DFT results

CCSD(T)//PBE0-D3(BJ) predicts that the gas-phase reaction Al(iPr)3 + NH3 → Al(iPr)2(NH2) + C3H8 (remark: not checked against measurements; the barrier from the reactants' complex may be much higher) has an activation enthalpy at 298 K (one step, from separated reactants) of 2.6 kJ/mol.
PBEsol on HSE06 geometries gives Si on Al's site next to interstitial H in α-Al2O3 (R-3c) (charge +1, spin 1/2, about C1 symmetry, nucleus: O with 1 Si at 1.84 Å, 3 Al at 1.91 to 2.01 Å and 1 H at 2.06 Å, 2.06 Å from the atom with the most spin) (remark: this charge is never the stable one; the sign means little, as η is near 1) a quadrupole coupling eQVzz/h of ¹⁷O of 2.78 MHz.
PBEsol + Landauer transport predicts that interstitial O at the (8 -9 1 12)/(3 2 -5 -18) asymmetric grain boundary (64°) of hcp Ru (site no. 151 of 159 in order of increasing energy from a machine-learning potential, 0.8 solutes per nm²) (remark: the same calculation in r2SCAN missed its lab check on pure metals' clean boundaries) has a specific resistance added to the clean boundary's of 0.064 fΩ m², a specific resistance of 0.755 fΩ m², a mean electron reflection probability (incident from the (8 -9 1 12) grain) of 55.6 %, a mean electron reflection probability (incident from the (3 2 -5 -18) grain) of 57.3 % and a Landauer conductance per area of 0.7476 ×10¹⁵ S/m².
r²SCAN+rVV10 predicts that the band of the antisymmetric deformation of SiH3 bonded to Ge (2 modes per cell) at the reacting site after the step SiH3CH3(g) → SiH3* + CH3* (at neighbouring atoms of two dimers in one row (bare Ge and bare Ge)) on otherwise H-covered Si(001)-2×1 (2.4 nm² cell) (remark: the product may have lower forms) has a harmonic wavenumber (intensity-weighted mean) of 941 cm-1 and a harmonic wavenumber with D in place of H of 674 cm-1.
rev-vdW-DF2//r²SCAN+rVV10 predicts that the etch step *WF3 + *F → WF4(g) (the W is an adatom, and takes F from the terrace) on W(110) with 0.9 F per nm² on its terrace (1.13 nm² cell) (remark: not checked against measurements; a structure isn't fully relaxed) has a reaction energy (to the separated products) of 4.59 eV and a desorption energy of the gaseous product of 4.30 eV.
hybrid DFT (HSE06) predicts that P interstitial migration in ZrSiO4 (I41/amd, #141) (path: the lowest for long-range travel along one line, charge -1) (remark: a rival form or path lies close; not checked against measurements) has a migration volume (positive if pressure raises the barrier) of -0.3 Å³, a slope of the migration barrier with tensile biaxial strain in the (001) plane of -56 meV/%, a slope of the migration barrier with tensile strain under uniaxial stress along [100] (minimum over orientations) of -89 meV/% and a slope of the migration barrier with tensile strain under uniaxial stress along [100] (maximum over orientations) of 35 meV/%.
DFT (r2SCAN) gives tetragonal (P42/nmc) HfO2 with Al on 12.5% of the cation sites and compensating vacancies on 3.12% of the O sites, with the dopants filling adjacent cation planes in turn, normal to the polar phase's a axis (Hf28Al4O62 periodic cell, no epitaxial constraint, relaxed lattice) (remark: the same calculation in r2SCAN+rVV10 missed its lab check; the tetragonal cell is distorted, and is tetragonal only on average; the cell is held, and may deform if free) a mean static permittivity (at fixed strain) of 28.9, a lowest principal static permittivity (at fixed strain) of 18.1, a middle principal static permittivity (at fixed strain) of 30.9 and a highest principal static permittivity (at fixed strain) of 37.7.
r²SCAN-D4//PBE0-D3(BJ) predicts that the gas-phase reaction TiCp2Cl2 + H2O → TiCpCl2(OH) + CpH (remark: not checked against measurements) has a reaction enthalpy at 298 K of -15.4 kJ/mol.
r²SCAN+rVV10//rev-vdW-DF2 gives CH3CH2CH2C on the Ni/Si-terminated NiSi(010) surface (b < a < c setting) (remark: the same calculation in rev-vdW-DF2 missed its lab check) a formation energy (against CH4(g) and H2(g)) of 2.75 eV.
B2GP-PLYP-D3(BJ)//ωB97X-D3(BJ) predicts that the gas-phase dissociative electron attachment e⁻ + InMe2(NC4H8) → InMe2⁻ + NC4H8 (ligand: pyrrolidino) (remark: not checked against measurements) has a thermochemical threshold energy at 0 K of 1.47 eV.
LAK with a full core hole on r²SCAN geometries predicts that an O atom (neighbours Zn at 2.08 Å (which has 4 O), In at 2.09 Å (6 O), In at 2.11 Å (5 O), In at 2.21 Å (6 O)) in amorphous In-Ga-Zn oxide (In:Ga:Zn = 4:1:1) (defect-free, quenched sample 3, 1 eV broadening, energy scale calibrated to ZnO's measured peak) (remark: such values missed their lab check; a learned potential made the glass) has an onset of the O K-edge absorption (where the cross-section reaches 0.25 Mb) of 531.89 eV, a centroid of the O K-edge absorption (over 528 to 548 eV) of 538.40 eV, a peak energy of the O K-edge absorption (1st of 3 peaks) of 533.4 eV, a peak energy of the O K-edge absorption (2nd of 3 peaks) of 536.8 eV and a peak energy of the O K-edge absorption (3rd of 3 peaks) of 539.4 eV.
ωB97M-V//ωB97X-D3(BJ) gives gaseous CoCl2(OH) (name: dichloro(hydroxo)cobalt) a change in the cation's energy on relaxing from the neutral's geometry (the cation is rearranged) of -0.78 eV and a change in the anion's energy on relaxing from the neutral's geometry of -0.33 eV.